At the r2SCAN+rVV10 level, ZrTa2O7 (P21/c) shows an E<sub>f</sub> of -3.31 eV per atom.

At the r²SCAN level, N<sub>4</sub>OTi<sub>4</sub> (I4/m) shows an E<sub>f</sub> of -2.07 eV per atom.

At the r2SCAN+rVV10 level, LaHfAsO6 (P312) shows an E<sub>f</sub> of -2.90 eV per atom.

According to r²SCAN, Ca<sub>4</sub>O<sub>5</sub>Sn (P2<sub>1</sub>/m) has an E<sub>f</sub> of -2.82 eV per atom.

According to r2SCAN+rVV10, Bi (R-3m) has an E<sub>f</sub> of 0.02 eV per atom.

According to r²SCAN, Ba<sub>3</sub>InSb<sub>4</sub>Y (P-1) has an E<sub>f</sub> of -1.07 eV per atom.

At the r2SCAN+rVV10 level, ZnMnCrTe3 (P3m1) shows an E<sub>f</sub> of -0.45 eV per atom.

At the r2SCAN+rVV10 level, Y3Sc(OH)12 (Pm) shows an E<sub>f</sub> of -2.11 eV per atom.

According to r2SCAN+rVV10, B<sub>2</sub>S<sub>2</sub>Te (P-1) has an E<sub>f</sub> of -0.37 eV per atom.

According to r2SCAN+U+rVV10, GeO<sub>3</sub>Ti (R-3) has an E<sub>f</sub> of -2.45 eV per atom.

According to r²SCAN, Zn3In2O4 (R-3m) has an E<sub>f</sub> of -1.42 eV per atom.

According to r²SCAN, Hg<sub>2</sub>Ni<sub>3</sub>S<sub>2</sub> (R-3m) has an E<sub>f</sub> of -0.29 eV per atom.

At the r²SCAN level, Mn<sub>2</sub>Pd<sub>2</sub>Ti (Immm) shows an E<sub>f</sub> of -0.44 eV per atom.

According to r2SCAN+rVV10, As<sub>5</sub>Si<sub>3</sub> (R-3m) (no spin) has an E<sub>f</sub> of -0.07 eV per atom.

At the r²SCAN level, Cu<sub>2</sub>GeO<sub>6</sub>Zr (C2/c) shows an E<sub>f</sub> of -1.86 eV per atom.

According to r²SCAN, NNi<sub>2</sub>V<sub>3</sub> (P4<sub>1</sub>32) has an E<sub>f</sub> of -0.61 eV per atom.

At the r2SCAN+U level, CuMgFeO4 (Imma) shows an E<sub>f</sub> of -1.65 eV per atom.

At the r2SCAN+U level, CuLiO<sub>6</sub>V<sub>2</sub> (P-1) shows an E<sub>f</sub> of -2.08 eV per atom.

At the r²SCAN level, CCuFe (R-3m) shows an E<sub>f</sub> of 0.26 eV per atom.

At the r²SCAN level, orthorhombic NbO<sub>5</sub>P shows an E<sub>f</sub> of -2.69 eV per atom.

According to r²SCAN, Co<sub>2</sub>Cu<sub>3</sub>N<sub>3</sub>Sr<sub>2</sub> (Amm2) has an E<sub>f</sub> of -0.30 eV per atom.

According to r2SCAN+rVV10, MgNPS<sub>2</sub> (Pna2<sub>1</sub>) has an E<sub>f</sub> of -0.88 eV per atom.

According to r²SCAN, Hf<sub>2</sub>LaLiN<sub>4</sub> (Cmcm) (no spin) has an E<sub>f</sub> of -1.74 eV per atom.

According to r²SCAN, CuOSi (P222<sub>1</sub>) has an E<sub>f</sub> of -0.98 eV per atom.